Computed values

Task: estimate the LDA result for BaNaGe in Cmcm, No. 63.
Answer: volume 32.2 Å³ per atom

Task: estimate the r²SCAN+U result for calcite-type VBO3.
Answer: free energy of adsorbed OH 0.32 eV, overpotential of oxygen evolution 1.57 V and free energy of the step from OH to O 0.61 eV

Q: What does HSE06 give for ordered Mg0.4Hg0.6S in I-4m2, No. 119?
A: The calculated band gap is 1.65 eV.

Q: What does PBEsol give for the (100) surface of orthorhombic SrSnO3 in Pnma?
A: The surface energy is 1.28 J/m².

Q: What does the study of a defect (r²SCAN, along one configuration coordinate) give for a C atom occupying a S lattice site (C_{S}) in CdAg2SiTeS3 in Cm, No. 8?
A: The width of the defect's emission band at half its height, at 300 K is 0.26 eV and the defect's Huang-Rhys factor is 3.4.

Q: What does r²SCAN+U give for Li4Co2Si3O10 in C2/c?
A: The volume is 10.7 Å³ per atom.

Task: estimate the r2SCAN result for the ZnAg2SiS4(110) surface in I-4, No. 82.
Answer: surface energy 0.58 J/m²

Task: estimate the r2SCAN result for the TiHfN(130) surface in Cmmm, No. 65.
Answer: surface energy 2.32 J/m²

Q: What does r2SCAN give for Mn3O6H in Cm, No. 8?
A: The density is 4.75 g/cm³, the energy above competing phases is 12 meV/atom and the cohesive energy is 4.78 eV/atom.

Q: What does QSGW give for ordered Ga0.25Al0.75Sb in P-43m, No. 215?
A: The least direct gap by QSGW is 1.66 eV.

Q: What does PBEsol give for Cr3C2 in Pnma?
A: The net magnetic moment is 0.00 μB per atom.

Task: estimate the r²SCAN+rVV10 result for CoSc3C4 in Immm, No. 71.
Answer: formation energy -0.56 eV per atom